r²SCAN run on Fe₂AlB₂(101) surface (Cmmm) finished: electron work function = 4.85 eV
HSE run on zinc blende CuCl finished: calculated smallest direct gap = 2.41 eV [lab value: band gap = 3.3 eV (approximate)]
r²SCAN run on Hf₄ON (P2₁/c) finished: magnetic moment per atom = 0.00 Bohr magnetons per atom
r²SCAN run on Mn8Ge (I4/mmm) (remark: the magnetic order is undecided) finished: highest magnetic moment on any atom = 3.70 Bohr magnetons, magnetization = 0.00 T, magnitude of the spin polarization at the Fermi level = 0.00 %
r²SCAN+rVV10 run on TeSe (P1) finished: E_f = -0.01 eV per atom
BEEF-vdW run on ScTe (P6₃/mmc), compare: structure finished: DFT formation energy E_form (BEEF-vdW) = -1.107 eV per atom, BEEF-vdW ensemble spread in E_form = 0.183 eV per atom, standard deviation σ of ΔE vs. the lower-energy crystal structure in the trial report = 22 meV atom⁻¹, ensemble fraction with E < E(lower structure reported in the trial) = 20 %
G0W0 from HSE06 run on Mg₂ZnTe₃ (Cmc2₁), start: HSE06 finished: min. Eg^dir (G0W0, HSE06 start) = 3.73 eV, difference between the lowest direct and fundamental band gaps (E_dir − Eg) from G₀W₀ on top of HSE06 = 0.00 eV
r²SCAN run on Mo2AsS2 (P21/m) finished: K0 = 107 GPa
r²SCAN+rVV10 run on In₈BiAs₇ (F4̄3m) finished: volume = 29.2 Å^3/atom
r²SCAN run on Th₂Al₂C₃(210) surface (Pnnm) finished: surface energy per unit area = 1.49 J/m2
HSE run on Cs₂CeCl₆ (P3̄m1) finished: calculated E_gap = 3.21 eV
diffusion Monte Carlo on cohesion (with LDA's fixed nodes, against r²SCAN) run on MgBe₂P₂ (P3̄m1) finished: cohesive energy correction ΔE_coh from diffusion quantum Monte Carlo = -0.25 eV per atom